{"formula": "rhombohedral Sr2AuO2F", "sg": "R-3m, rhombohedral", "xc": "r2SCAN", "me* (DOS) [m_e]": 2.9, "effective density of states for electrons at T = 300 K [cm⁻³]": 1.2e+20, "E_CB2 − E_CB1 [eV]": 1.92, "hole mass [m_e]": 11, "valence band DOS mass [m_e]": 19, "hole effective density of states (Nv) at 300 K [cm⁻³]": 2.1e+21}
{"formula": "monoclinic Nb2S", "sg": "C2/m, monoclinic", "xc": "r2SCAN", "46 component of the elastic stiffness tensor in Voigt notation [GPa]": -7.1}
{"formula": "orthorhombic CrMnFeGe", "sg": "Imm2, orthorhombic", "xc": "r2SCAN", "minimum Cr–Mn interatomic distance [Å]": 2.54, "minimum Fe–Ge interatomic distance [Å]": 2.62}
{"formula": "hexagonal HoPtAs", "sg": "P63/mmc, hexagonal", "xc": "r2SCAN", "electric field gradient Vzz at As [×10²¹ V/m²]": -9.44, "EFG asymmetry parameter η at the As site": 0.00, "As NQCC (absolute value) [MHz]": 71.0, "highest pure quadrupole resonance frequency of arsenic [MHz]": 35.5}
{"formula": "monoclinic Pd8ZnAl2", "sg": "C2/m, monoclinic", "xc": "r2SCAN", "N(EF) [per eV per atom]": 0.34}
{"formula": "orthorhombic Cs2VBr4Cl2", "sg": "Fmmm, orthorhombic", "xc": "r²SCAN+U+rVV10", "me* (DOS) [m_e]": 1.6, "effective density of states for electrons at T = 300 K [cm⁻³]": 5.2e+19, "splitting between the lowest CB and the next like-spin CB [eV]": 0.14, "exchange splitting between the conduction band minima of the two spin channels [eV]": 0.89, "hole mass [m_e]": 1.3, "valence band DOS mass [m_e]": 2.5}
{"formula": "tetragonal Pr2Ti2O5S2", "sg": "I4/mmm, tetragonal", "xc": "r2SCAN", "bulk elastic modulus [GPa]": 133}
{"formula": "tetragonal YMo2Ga2", "sg": "I4/mmm, tetragonal", "xc": "r2SCAN", "ħω_p [eV]": 4.44, "r.m.s. Fermi speed [×10⁵ m/s]": 6.99, "λ × ρ0 [×10⁻¹⁶ Ω m²]": 18.7, "minimum unscreened plasma frequency [eV]": 2.97, "maximum plasma frequency [eV]": 5.01, "ρλ product along the best axis [×10⁻¹⁶ Ω m²]": 15.2}
{"formula": "orthorhombic MgBeO2", "sg": "Pna21, orthorhombic", "xc": "r2SCAN", "me* [m_e]": 0.44}
{"formula": "monoclinic CsRbGeTe2Se", "sg": "C2/m, monoclinic", "xc": "r²SCAN+rVV10", "electron occupation of the 4p subshell per germanium atom": 2.4, "electron occupation of the 5s subshell per tellurium atom": 1.8, "Te 5s-band center vs. VBM (occupied states) [eV]": -9.77, "electron occupation of the 5p subshell per tellurium atom": 4.7, "Te 5p-band center vs. VBM (occupied states) [eV]": -0.97, "electron occupation of the 4p subshell per selenium atom": 4.6}
{"formula": "Cu19Ge16", "sg": "P1", "xc": "r2SCAN", "average QTAIM atomic volume of Cu [Å3]": 12.4, "average QTAIM atomic volume of Ge [Å3]": 17.7}
{"formula": "monoclinic Na4AgAuAs2", "sg": "C2/m, monoclinic", "xc": "r2SCAN", "avg. Bader charge (Na) [e]": 0.82, "avg. Bader charge (Ag) [e]": -0.22, "avg. Bader charge (Au) [e]": -0.69, "avg. Bader charge (As) [e]": -1.19}
{"formula": "tetragonal LaPt2As2", "sg": "I4/mmm, tetragonal", "xc": "r2SCAN", "resistivity–mean free path product along the worst axis [×10⁻¹⁶ Ω m²]": 18.9}
{"formula": "orthorhombic Bi2CuIrO8", "sg": "Cmmm, orthorhombic", "xc": "r²SCAN+U", "average QTAIM atomic volume of Bi [Å3]": 13.9, "average QTAIM atomic volume of Cu [Å3]": 9.6, "average QTAIM atomic volume of Ir [Å3]": 11.7, "average QTAIM atomic volume of O [Å3]": 12.4}
{"formula": "hexagonal YSc2Mg6", "sg": "P6/mmm, hexagonal", "xc": "r2SCAN", "ħω_p [eV]": 4.20, "r.m.s. Fermi speed [×10⁵ m/s]": 4.66, "λ × ρ0 [×10⁻¹⁶ Ω m²]": 14.1, "minimum unscreened plasma frequency [eV]": 3.63, "maximum plasma frequency [eV]": 5.16, "ρλ product along the best axis [×10⁻¹⁶ Ω m²]": 9.07}
{"formula": "tetragonal SrAm3V4O16", "sg": "P-4m2, tetragonal", "xc": "r2SCAN", "Am spin moment magnitude (with SOC) [μB]": 4.95, "net spin moment with SOC [μB per formula unit]": 5.47}
{"formula": "trigonal Mg4ZnIn7", "sg": "P-3m1, trigonal", "xc": "r2SCAN", "formation energy per atom [eV per atom]": -0.05}
{"formula": "rhombohedral Ni3CoSe6", "sg": "R3, rhombohedral", "xc": "r2SCAN", "electron occupation of the 3d subshell per nickel atom": 8.6, "occupied Ni 3d band centre relative to EF [eV]": -2.47, "electron occupation of the 3d subshell per cobalt atom": 7.7, "occupied Co 3d band centre relative to EF [eV]": -1.92, "electron occupation of the 4p subshell per selenium atom": 4.4, "occupied Se 4p band centre relative to EF [eV]": -3.81}
{"formula": "orthorhombic PbS3O10", "sg": "Pbcn, orthorhombic", "xc": "r2SCAN", "44 component of the elastic stiffness tensor in Voigt notation [GPa]": 15.9, "55 component of the elastic stiffness tensor in Voigt notation [GPa]": 12.9, "66 component of the elastic stiffness tensor in Voigt notation [GPa]": 13.6}
{"formula": "Rb2Au(HF2)F4", "sg": "I4/mmm", "xc": "r2SCAN", "electron effective mass in the ab plane [m_e]": 4.7}
{"formula": "monoclinic Y2Hf4Al3C3", "sg": "C2/c, monoclinic", "xc": "r2SCAN", "electric field gradient Vzz at Y [×10²¹ V/m²]": 5.00, "EFG asymmetry parameter η at the Y site": 0.19}
{"formula": "tetragonal EuC2", "sg": "I4/mmm, tetragonal", "xc": "r2SCAN", "11 component of the elastic stiffness tensor in Voigt notation [GPa]": 112, "12 component of the elastic stiffness tensor in Voigt notation [GPa]": 37.9, "13 component of the elastic stiffness tensor in Voigt notation [GPa]": -3.8, "33 component of the elastic stiffness tensor in Voigt notation [GPa]": 248, "44 component of the elastic stiffness tensor in Voigt notation [GPa]": 7.9, "66 component of the elastic stiffness tensor in Voigt notation [GPa]": 56.6}
{"formula": "triclinic TlAg2MnCl6", "sg": "P1, triclinic", "xc": "r²SCAN+U+rVV10", "occupied Mn 3d band centre relative to EF [eV]": -3.29, "electron occupation of the 3p subshell per chlorine atom": 5.5, "occupied Cl 3p band centre relative to EF [eV]": -2.83}
{"formula": "monoclinic Ba2Pt6GaSb", "sg": "C2/m, monoclinic", "xc": "r2SCAN", "average QTAIM atomic volume of Ba [Å3]": 26.0, "average QTAIM atomic volume of Pt [Å3]": 23.9, "average QTAIM atomic volume of Ga [Å3]": 14.0, "average QTAIM atomic volume of Sb [Å3]": 21.2}